Calculated properties

1. 1:2 ordered perovskite Ba3MgTa2O9: r²SCAN hole mass (in the ab plane) 2.1 m_e, hole mass (along c) 2.2 m_e
2. K2InGaBr4 [P2/m]: r2SCAN+rVV10 hole mass (at 4° from the normal to the ab plane) 2.4 m_e, hole mass (at 4° from a) 6.1 m_e, hole mass (along b) 6.6 m_e
3. NaZnMoO4(OH) [Pnma, #62]: r²SCAN hole mass (along b) 0.98 m_e
4. BaAu2GeSe4 [I222, #23]: r2SCAN+rVV10 hole mass (along b) 0.26 m_e, hole mass (along c) 0.45 m_e, hole mass (along a) 1.7 m_e
5. MnP4O12 [P2_1/c, #14]: r2SCAN+U hole mass (along b) 15 m_e, hole mass (along a) 16 m_e
6. BaZn(SeO4)2 [R-3, #148]: r²SCAN hole mass (in the ab plane) 4.2 m_e, hole mass (along c) 8.3 m_e
7. NaRu(CO3)2 [R-3, #148]: r²SCAN hole mass (in the ab plane) 17 m_e
8. Rb2YIO6 [R-3m]: r²SCAN hole mass (in the ab plane) 4.5 m_e